DFT results

## clean (-111) face of ZrO2 in the monoclinic phase, Br atom (bonded to 2 Zr of the surface) of reacted Br2 (split into Br (on Zr) and Br (on O and Zr)), coverage 0.75 per nm²
HSE06 ΔSCF on r²SCAN+rVV10 geometries results
remark: its lab check passed, but had no case like this; other products may be lower
core-level Br 3d5/2 binding energy (from the vacuum level of the adsorbate-free surface, calibrated to one measured line): 73.47 eV

## bare (001) surface of C54-TiSi2, Br atom (in Br2Si; bonded to Si, and to Ti of the surface; one of 2 alike) of reacted SiBr4 (split into Br2Si (on Si and Ti) and 2 × Br (on Ti)), coverage 0.64 per nm²
r²SCAN ΔSCF on r²SCAN+rVV10 geometries results
remark: its lab check passed, but had no case like this; the thin slab distorts; the surface is metastable, as it has a lower form; other products may be lower
core-level Br 3d5/2 binding energy (from the Fermi level, calibrated to one measured line): 69.52 eV

## clean (111) surface of Cu2O, Br atom (bonded to Cu of the surface) of reacted HBr (split into Br (on Cu) and H (on O)), coverage 0.81 per nm²
HSE06 ΔSCF on r²SCAN+rVV10 geometries results
remark: its lab check passed, but had no case like this; another termination may be more stable; the surface is metastable, as it has a lower form; includes a rearrangement of the slab; other products may be lower
core-level Br 3d5/2 binding energy (from the vacuum level of the adsorbate-free surface, calibrated to one measured line): 73.47 eV

## Si(111) slab with every first-layer Si terminated by a single OH, Br atom (no bond to the surface; accepting 3 H bonds from O) of reacted HBr (split into Br (with no bond to the surface) and H (on O)), coverage 0.87 per nm²
PBEsol ΔSCF on r²SCAN+rVV10 geometries results
remark: its lab check passed, but had no case like this; an idealized termination; other products may be lower
core-level Br 3d5/2 binding energy (from the vacuum level of the adsorbate-free surface, calibrated to one measured line): 72.96 eV

## bare wurtzite ZnO(10-10), Br atom (bonded to 2 Zn of the surface) of reacted HBr (split into Br (on Zn) and H (on O)), coverage 0.75 per nm²
PBEsol ΔSCF on r²SCAN+rVV10 geometries results
remark: its lab check passed, but had no case like this; other products may be lower
core-level Br 3d5/2 binding energy (from the vacuum level of the adsorbate-free surface, calibrated to one measured line): 74.19 eV

## clean hexagonal 4H-SiC(11-20), Br atom (bonded to Si of the surface) of reacted HBr (split into Br (on Si) and H (on C)), coverage 0.93 per nm²
PBEsol ΔSCF on r²SCAN+rVV10 geometries results
remark: its lab check passed, but had no case like this; other products may be lower
core-level Br 3d5/2 binding energy (from the vacuum level of the adsorbate-free surface, calibrated to one measured line): 74.22 eV

## (1-102) face of alpha-phase Al2O3, hydroxylated to 4.1 terminally bound and 4.1 bridge-bonded OH per nm², Br atom (bonded to Al of the surface; accepting an H bond from O) of reacted HBr (split into Br (on Al) and H (on O)), coverage 0.82 per nm²
r²SCAN ΔSCF on r²SCAN+rVV10 geometries results
remark: its lab check passed, but had no case like this; other products may be lower
core-level Br 3d5/2 binding energy (from the vacuum level of the adsorbate-free surface, calibrated to one measured line): 73.72 eV